formula & space group & system & measured & theory & result \\
\hline
NiBeS$_{2}$ & P$\bar{4}$m2, No. 115 & - & - & r2SCAN+rVV10 & density 3.67 g/cm³; energy above competing phases 63 meV/atom; cohesive energy 4.55 eV/atom \\
Sn$_{3}$Ta$_{13}$ & Fm$\bar{3}$, No. 202 & - & - & DFT-PBE & density 14.99 g/cm³; energy above competing phases -31 meV/atom; cohesive energy 7.26 eV/atom; states at Fermi level 1.13 per eV per atom \\
Si$_{6}$C$_{8}$N$_{3}$F$_{15}$ & P3, No. 143 & - & - & DFT-PBEsol & density 2.14 g/cm³ \\
Co$_{8}$O$_{19}$P$_{4}$Cl & P1, No. 1 & - & - & r2SCAN+U & density 4.07 g/cm³; energy above competing phases 41 meV/atom \\
VOs & Pm-3m & - & - & DFT-PBEsol & density 15.01 g/cm³; states at Fermi level 1.34 per eV per atom \\
Y5Mg3 & Im-3m & - & - & DFT-PBE & density 3.73 g/cm³; energy above competing phases 81 meV/atom; cohesive energy 3.18 eV/atom; states at Fermi level 1.78 per eV per atom \\
CrIn$_{2}$S$_{4}$ & I4$_{1}$/amd, No. 141 & - & CrIn2S4 (spinel, Fd-3m): density 4.58 g/cm³ (X-ray density) & DFT (r2SCAN) & density 4.49 g/cm³; energy above competing phases 106 meV/atom; cohesive energy 3.61 eV/atom; states at Fermi level 0.09 per eV per atom \\
ZnSrOSe & P6$_{3}$mc, No. 186 & - & - & r2SCAN+rVV10 & density 5.06 g/cm³; energy above competing phases 3 meV/atom; cohesive energy 4.32 eV/atom \\
ZrCaAsN & R$\bar{3}$m, No. 166 & - & - & DFT (r2SCAN) & density 5.21 g/cm³; energy above competing phases 233 meV/atom; cohesive energy 5.24 eV/atom; states at Fermi level 0.20 per eV per atom \\
LiOH & Pmc2$_{1}$, No. 26 & - & LiOH (P4/nmm): density 1.46 g/cm³ (293 K), cohesive energy 1111.1 kJ/mol, or 3.8387 eV per atom (standard enthalpy of atomisation at 298 K) & r2SCAN+rVV10 & density 1.76 g/cm³; cohesive energy 3.94 eV/atom \\
FeMgF$_{6}$ & P4$_{2}$nm, No. 102 & - & - & DFT (r2SCAN) & density 3.31 g/cm³; energy above competing phases 41 meV/atom; cohesive energy 4.23 eV/atom \\
LiMnAlF6 & R3 & - & LiMnAlF6 (trigonal): density 3.45 g/cm³ (X-ray density) & DFT-PBE & density 3.23 g/cm³; energy above competing phases 45 meV/atom; cohesive energy 4.73 eV/atom \\
NiMgSi & P4$_{1}$22, No. 91 & spin-restricted & - & DFT (r2SCAN) & density 4.58 g/cm³; cohesive energy 4.08 eV/atom; states at Fermi level 0.17 per eV per atom \\
PbPdLu & P$\bar{6}$2m, No. 189 & - & - & DFT (r2SCAN) & density 12.44 g/cm³; energy above competing phases -11 meV/atom; cohesive energy 4.48 eV/atom; states at Fermi level 0.32 per eV per atom \\
Sr2AsF & R-3m & - & - & DFT (r2SCAN) & density 4.33 g/cm³; energy above competing phases 216 meV/atom; cohesive energy 4.05 eV/atom \\
CdBa$_{2}$As$_{2}$ & Ibam, No. 72 & - & - & DFT (r2SCAN) & density 5.42 g/cm³; energy above competing phases 37 meV/atom; cohesive energy 3.30 eV/atom \\
Cr$_{2}$CuO$_{4}$ & I4$_{1}$/amd, No. 141 & - & density 5.4 g/cm³ (tetragonal spinel) & r2SCAN+U & density 5.40 g/cm³; energy above competing phases 15 meV/atom \\
Rh3Tl2Pb & P6/mmm & - & - & DFT-PBEsol & density 12.57 g/cm³; states at Fermi level 0.51 per eV per atom \\
V$_{2}$SiO$_{4}$ & Fd$\bar{3}$m, No. 227 & - & - & r2SCAN+U & density 4.61 g/cm³; energy above competing phases -43 meV/atom \\
Pb2PtI6 & P-1 & - & - & r2SCAN+rVV10 & density 6.28 g/cm³; energy above competing phases 30 meV/atom; cohesive energy 2.85 eV/atom \\
Be$_{2}$CsF$_{5}$ & P321, No. 150 & - & - & DFT-PBE & density 2.96 g/cm³; cohesive energy 4.95 eV/atom \\
UNBr & P4/nmm, No. 129 & - & - & r2SCAN+rVV10 & density 9.21 g/cm³; energy above competing phases -108 meV/atom; cohesive energy 5.93 eV/atom \\
LaFeReO6 & C2/c & - & - & DFT (r2SCAN) & density 6.84 g/cm³; cohesive energy 5.96 eV/atom; states at Fermi level 0.195 per eV per atom \\
Os$_{3}$TaZr$_{3}$Si$_{2}$ & P$\bar{6}$2m, No. 189 & - & - & DFT (r2SCAN) & density 11.75 g/cm³; energy above competing phases 65 meV/atom; cohesive energy 7.24 eV/atom; states at Fermi level 0.62 per eV per atom \\
NbFeP & Pnma & - & - & DFT-PBE & density 7.78 g/cm³; energy above competing phases -129 meV/atom; cohesive energy 6.04 eV/atom; states at Fermi level 0.29 per eV per atom \\
CuBa$_{2}$NaO$_{4}$ & P4/mmm, No. 123 & - & - & DFT (r2SCAN) & density 5.54 g/cm³; energy above competing phases 28 meV/atom; cohesive energy 4.54 eV/atom \\
MnNH$_{3}$S & P$\bar{1}$, No. 2 & - & - & r2SCAN+rVV10 & density 2.31 g/cm³; cohesive energy 3.67 eV/atom \\
MoAgCs$_{2}$Cl$_{6}$ & Fm$\bar{3}$m, No. 225 & - & - & r2SCAN+rVV10 & density 4.15 g/cm³; energy above competing phases -11 meV/atom; cohesive energy 3.52 eV/atom \\
ThCl$_{2}$F$_{2}$ & Cmcm, No. 63 & - & - & r2SCAN+rVV10 & density 5.94 g/cm³; cohesive energy 5.67 eV/atom \\
Gd$_{2}$PI$_{2}$ & P$\bar{3}$m1, No. 164 & - & - & r2SCAN+rVV10 & density 6.37 g/cm³; energy above competing phases -90 meV/atom; cohesive energy 4.74 eV/atom; states at Fermi level 0.34 per eV per atom \\
Zn$_{2}$AgSr$_{2}$P$_{3}$ & P6$_{3}$/mmc, No. 194 & - & - & DFT (r2SCAN) & density 4.83 g/cm³; energy above competing phases 30 meV/atom; cohesive energy 3.27 eV/atom \\
Mo$_{2}$NiO$_{7}$ & R$\bar{3}$, No. 148 & - & - & DFT-PBE & density 3.13 g/cm³; energy above competing phases -18 meV/atom; cohesive energy 5.67 eV/atom \\